First-principles data

HSE12 predicts that Cs3RbIr2Cl2Br10 in Pmm2 (at 8 GPa) (remark: doubtful: the run may have ended in a false, metastable or unconverged electronic or spin state) has a calculated band gap of 0.00 eV.
HSE predicts that KRuO3 in P21/c has a calculated band gap of 2.34 eV.
r²SCAN gives tetragonal Br6CsPb2Rb in P4/mmm, no. 123 (+2.4% [110]/[001] shear strain) a calculated band gap of 2.00 eV.
HSE predicts that tetragonal Hg4SeTe4Zn in I-4m2, no. 119 (under biaxial strain of -1% in the (001) plane) has a calculated band gap of 0.19 eV.
PBEsol+DMFT gives hexagonal MoS2 (molybdenum disulphide) in P-6m2, no. 187 (under biaxial strain of -1.5% in the (0001) plane) a calculated band gap of 1.20 eV.
HSE predicts that YSc2Pd3 in P4/mmm (+1.6% biaxial strain in the (001) plane) has a calculated band gap of 0.00 eV.
r²SCAN+rVV10 predicts that rhombohedral Mn2O6SnZn in R3, no. 146 (ferromagnetic (0001) planes stacked antiferromagnetically) has a calculated band gap of 1.01 eV.
HSE03+SOC predicts that orthorhombic GeHf3SiTa in Aem2, no. 39 has a calculated band gap of 0.00 eV.
r²SCAN predicts that hexagonal CoGeTi in P-62m, no. 189 (under uniaxial strain of -0.8% in the [0001] direction) has a calculated band gap of 0.00 eV.
GGA-PBEsol gives orthorhombic CSr3 in Cmme, no. 67 (at p = 2 GPa) a calculated band gap of 0.00 eV.
GGA-PBEsol predicts that MgIn7 in Fm-3m has a calculated band gap of 0.00 eV.
HSE gives tetragonal Al8W in I4/mmm, no. 139 (under biaxial strain of +1% in the (001) plane) a calculated band gap of 0.00 eV.
HSE06+D3(BJ) predicts that monoclinic O (oxygen) in C2/m, no. 12 (at p = 6 GPa) has a calculated band gap of 1.53 eV.
SCAN gives cubic AlSc3 in Pm-3m, no. 221 (fixed Sc3Sn cell) a calculated band gap of 0.00 eV.
r²SCAN gives rhombohedral Al2AsN in R-3m, no. 166 a calculated band gap of 0.00 eV.
PBEsol+DMFT predicts that trigonal Co3Ni2 in P-3m1, no. 164 has a calculated band gap of 0.00 eV.
HSE gives CuAg3Zn2Si2S8 in P1 (+1% uniaxial strain along [010]) a calculated band gap of 2.55 eV.
HSE06+D3(BJ) gives triclinic C20H17ClN2O4 in P1, no. 1 (at p = 4.5 GPa) a calculated band gap of 3.86 eV.
r²SCAN gives rhombohedral BaO6SbScSr in R3, no. 146 (fixed BaSrScBiO6 cell) a calculated band gap of 3.79 eV.
Experimentally, TiN (rock-salt (B1), Fm-3m) has a band gap of 0 eV (a metal, no gap). HSE gives hexagonal TiN (titanium mononitride) in P-6m2, no. 187 a calculated band gap of 0.00 eV.
vdW-DF2 predicts that Cd7HgSeTe7 in R3m has a calculated band gap of 0.00 eV.
In experiments on Al2O3 (phase not stated), the band gap is 8.85 eV (perpendicular orientation). r²SCAN+rVV10 gives orthorhombic Al2O3 (aluminum oxide) in Pbca, no. 61 a calculated band gap of 6.67 eV.
r²SCAN+D4 gives orthorhombic C2H10N2O5 in P2_12_12, no. 18 (under biaxial strain of +0.8% in the (100) plane) a calculated band gap of 3.80 eV.
LDA (VWN) gives MgZr4N5 in Immm a calculated band gap of 0.00 eV.